Task: estimate the r²SCAN result for MnPd6Au12 [R-3, rhombohedral].
Answer: average Mn Bader charge 1.03 e, average Pd Bader charge -0.01 e and average Au Bader charge -0.08 e